Simulation summary

compound & system & theory & remark & result \\
\hline
amorphous InGaZnO4 & O atom (bonded to 1 In, 1 Ga and 2 Zn; 3.46 Å from the defect) at an O vacancy (charge 0; the missing O was bonded to 1 Ga and 3 Zn; nearest metals Zn at 1.7 Å, Zn at 1.8 Å, Ga at 1.8 Å, Zn at 2.6 Å and In at 3.4 Å) & HSE06 on r2SCAN geometries & such values missed their lab check; a learned potential made the glass & quadrupole coupling C_Q of ¹⁷O 2.00 MHz \\
(101)-oriented α-cristobalite SiO2 with a single-silanol surface concentration of 4.9 × 10¹⁴ cm⁻² & surface O atom (bonded to Si, and to Hf of the adsorbate; 0.3 Å below the adsorbate-free surface's top heavy atom) beside the adsorbed product of the step Hf-O-H* + LaCp3 → Hf-O-La(C5H5)2* + CpH (earlier: HfCl4 binds at O-H and loses Cl as HCl, then H2O replaces the grafted group's Cl with OH, releasing HCl (three times)), θ = 0.61 nm⁻² & PBEsol ΔSCF on r2SCAN+rVV10 geometries & its lab check passed, but had no case like this; the product may have lower forms & core-level O 1s binding energy (from the vacuum level of the adsorbate-free surface, calibrated to one measured line) 537.17 eV; core-level O 1s binding-energy shift (relative to the substrate's own line) -0.77 eV \\